Computed values

Tm (space group Fm-3m, No. 225) by r²SCAN -> mean Bader basin volume V_Bader of Tm 29.7 Å3
C6H13NO4 (space group P2/c, No. 13) by r2SCAN+rVV10 -> mean Bader basin volume V_Bader of C 7.9 Å3, mean Bader basin volume V_Bader of H 5.7 Å3, mean Bader basin volume V_Bader of O 17.0 Å3, mean Bader basin volume V_Bader of N 10.2 Å3
TlCaInSe3 (space group Cmcm) by r2SCAN+rVV10 -> mean Bader basin volume V_Bader of Tl 31.3 Å3, mean Bader basin volume V_Bader of Ca 13.9 Å3, mean Bader basin volume V_Bader of In 19.3 Å3, mean Bader basin volume V_Bader of Se 36.6 Å3
PtCr2O6 (space group Pnnm) by r2SCAN+U -> mean Bader basin volume V_Bader of Pt 12.1 Å3, mean Bader basin volume V_Bader of Cr 7.1 Å3, mean Bader basin volume V_Bader of O 11.3 Å3
CuPtW (space group P4/nmm, No. 129) by r²SCAN -> mean Bader basin volume V_Bader of W 14.5 Å3, mean Bader basin volume V_Bader of Pt 16.9 Å3, mean Bader basin volume V_Bader of Cu 11.2 Å3
VRb4Te4 (space group P42/nmc, No. 137) by r2SCAN+rVV10 -> mean Bader basin volume V_Bader of Rb 31.8 Å3, mean Bader basin volume V_Bader of V 13.0 Å3, mean Bader basin volume V_Bader of Te 60.6 Å3
Zn4La2CaSi4 (space group Immm, No. 71) by r²SCAN -> mean Bader basin volume V_Bader of Ca 14.2 Å3, mean Bader basin volume V_Bader of La 22.6 Å3, mean Bader basin volume V_Bader of Zn 17.4 Å3, mean Bader basin volume V_Bader of Si 23.3 Å3
LuY3O6 (space group C2) by r²SCAN -> mean Bader basin volume V_Bader of Lu 12.5 Å3, mean Bader basin volume V_Bader of Y 12.9 Å3, mean Bader basin volume V_Bader of O 15.9 Å3
GaPd2As (space group P21/c, No. 14) by r²SCAN -> mean Bader basin volume V_Bader of Pd 17.1 Å3, mean Bader basin volume V_Bader of Ga 13.7 Å3, mean Bader basin volume V_Bader of As 17.2 Å3
Zn2Au2Ca3P4 (space group P-3m1, No. 164) by r²SCAN -> mean Bader basin volume V_Bader of Ca 13.4 Å3, mean Bader basin volume V_Bader of Au 24.7 Å3, mean Bader basin volume V_Bader of Zn 14.9 Å3, mean Bader basin volume V_Bader of P 25.7 Å3
In4Pd2Lu5 (space group Pbam, No. 55) by r²SCAN -> mean Bader basin volume V_Bader of Lu 16.5 Å3, mean Bader basin volume V_Bader of Pd 25.0 Å3, mean Bader basin volume V_Bader of In 29.7 Å3
BaSiF6 (space group R-3m) by r²SCAN -> mean Bader basin volume V_Bader of Ba 22.7 Å3, mean Bader basin volume V_Bader of Si 2.3 Å3, mean Bader basin volume V_Bader of F 13.2 Å3
WRhZn (space group P4/nmm) by r²SCAN -> mean Bader basin volume V_Bader of W 15.0 Å3, mean Bader basin volume V_Bader of Rh 15.6 Å3, mean Bader basin volume V_Bader of Zn 12.4 Å3
Fe2OF3 (space group C2, No. 5) by r2SCAN+U -> mean Bader basin volume V_Bader of Fe 8.6 Å3, mean Bader basin volume V_Bader of O 13.8 Å3, mean Bader basin volume V_Bader of F 12.8 Å3
CrMn4F10 (space group R-3m, No. 166) by r2SCAN+U -> mean Bader basin volume V_Bader of Mn 9.9 Å3, mean Bader basin volume V_Bader of Cr 9.8 Å3, mean Bader basin volume V_Bader of F 12.4 Å3
NiSe2Br (space group C2/m) by r2SCAN+rVV10 -> mean Bader basin volume V_Bader of Ni 10.2 Å3, mean Bader basin volume V_Bader of Se 23.8 Å3, mean Bader basin volume V_Bader of Br 32.1 Å3
Hf5MnN6 (space group C2/m, No. 12) by r²SCAN -> mean Bader basin volume V_Bader of Mn 9.5 Å3, mean Bader basin volume V_Bader of Hf 10.9 Å3, mean Bader basin volume V_Bader of N 12.3 Å3
MgCo5P8O28 (space group P-1, No. 2) by r2SCAN+U -> mean Bader basin volume V_Bader of Mg 4.8 Å3, mean Bader basin volume V_Bader of Co 9.5 Å3, mean Bader basin volume V_Bader of P 2.9 Å3, mean Bader basin volume V_Bader of O 16.1 Å3
SnNi3La4 (space group Pmm2, No. 25) by r²SCAN -> mean Bader basin volume V_Bader of La 25.6 Å3, mean Bader basin volume V_Bader of Ni 21.9 Å3, mean Bader basin volume V_Bader of Sn 32.8 Å3
TiNiCa2O6 (space group R-3, No. 148) by r2SCAN+U -> mean Bader basin volume V_Bader of Ca 11.1 Å3, mean Bader basin volume V_Bader of Ni 6.5 Å3, mean Bader basin volume V_Bader of Ti 6.6 Å3, mean Bader basin volume V_Bader of O 11.6 Å3
HfNpSe4 (space group Imma, No. 74) by r2SCAN+rVV10 -> mean Bader basin volume V_Bader of Np 20.2 Å3, mean Bader basin volume V_Bader of Hf 13.2 Å3, mean Bader basin volume V_Bader of Se 34.9 Å3
IrTi6Sb (space group Pm-3, No. 200) by r²SCAN -> mean Bader basin volume V_Bader of Ti 12.7 Å3, mean Bader basin volume V_Bader of Ir 29.1 Å3, mean Bader basin volume V_Bader of Sb 27.3 Å3
Ca4FeAl5Si6O26H2 (space group Pm, No. 6) by r2SCAN+U -> mean Bader basin volume V_Bader of Ca 12.1 Å3, mean Bader basin volume V_Bader of Fe 7.8 Å3, mean Bader basin volume V_Bader of Al 3.2 Å3, mean Bader basin volume V_Bader of H 1.9 Å3, mean Bader basin volume V_Bader of Si 2.8 Å3, mean Bader basin volume V_Bader of O 14.0 Å3
IrRh5 (space group Amm2, No. 38) by r²SCAN -> mean Bader basin volume V_Bader of Rh 13.6 Å3, mean Bader basin volume V_Bader of Ir 15.1 Å3